W8Nb(100) (I4/mmm, No. 139) (19.0 Å thick) was studied in WC, where its electronic density of states near the Fermi level (within about 0.2 eV) equals 0.594 states/eV per atom.
A (001) slab of TiRbSe2 (thickness ≈ 8 Å, indices referred to the ordered cell, Te substituted for the outermost Se) was studied in HISS, where its largest on-site spin moment equals 0.932 Bohr magnetons.